SnGeS4, neutral S vacancy in a sheet, 24-atom cell by PBE -> height between the outermost atoms 3.156 Å, mean outward shift of the defect site's first shell of neighbours -0.172 Å, largest shift of a host atom 0.353 Å
molybdenum disulphide, neutral S on the Mo site (SMo) in a sheet, supercell of 36 atoms at an in-plane biaxial strain of -2.4% by PBE -> height between the outermost atoms 3.197 Å, mean outward shift of the defect site's first shell of neighbours 0.042 Å, largest shift of a host atom 0.079 Å
tantalum(IV) sulfide, neutral Ta monovacancy (VTa) in a sheet, calculated in a cell of 36 atoms by LDA -> height between the outermost atoms 3.051 Å, mean outward shift of the defect site's first shell of neighbours -0.024 Å, largest shift of a host atom 0.112 Å
potassium aluminum tetrafluoride, thin (100)-oriented layer, roughly 7 angstroms thick, using the ordered phase's crystallographic axes, outermost fluorine atoms replaced by hydrogen by PBE -> height between the outermost atoms 6.785 Å, distance from a replaced site to the nearest atom of the rest of the film 1.581 Å
SnBiSbS4, neutral Sn monovacancy (VSn) in a sheet, calculated in a cell of 28 atoms by PBEsol -> height between the outermost atoms 9.568 Å, mean outward shift of the defect site's first shell of neighbours -0.004 Å, largest shift of a host atom 0.252 Å
YCBr, substitutional N on the C site (NC) in a sheet, 25% N doping by PBE -> height between the outermost atoms 6.657 Å, mean distance from the doped site to its nearest neighbour 1.345 Å, change in area per atom 0.207 %
SnBiSbTe4, neutral Sb monovacancy (VSb) in a sheet, calculated in a cell of 28 atoms by PBE -> height between the outermost atoms 11.27 Å, mean outward shift of the defect site's first shell of neighbours 0.041 Å, largest shift of a host atom 0.186 Å
hafnium disulphide, substitutional Sb on the S site (SbS) in a sheet, 12.5% Sb doping by PBE -> height between the outermost atoms 3.532 Å, mean distance from the doped site to its 3 nearest neighbours 2.983 Å, change in area per atom -0.797 %
Hf2ZrS4Te2, neutral Te on the Hf site (TeHf) in a sheet, calculated in a cell of 36 atoms by r2SCAN -> height between the outermost atoms 3.763 Å, mean outward shift of the defect site's first shell of neighbours 0.090 Å, largest shift of a host atom 0.106 Å
lead monoxide, neutral Pb monovacancy (VPb) in a sheet, calculated in a cell of 36 atoms by PBE -> height between the outermost atoms 2.462 Å, mean outward shift of the defect site's first shell of neighbours 0.347 Å, largest shift of a host atom 0.361 Å
arsenic tritelluride, neutral Te on the As site (TeAs) in a sheet, calculated in a cell of 30 atoms by r2SCAN -> height between the outermost atoms 3.590 Å, mean outward shift of the defect site's first shell of neighbours 0.170 Å, largest shift of a host atom 0.321 Å
In2SeS, Sb substituting for Se in a sheet, under -1.2% of biaxial strain in its plane, 25% Sb by PBEsol -> height between the outermost atoms 5.810 Å, mean distance from the doped site to its 3 nearest neighbours 2.834 Å, change in area per atom 0.000 %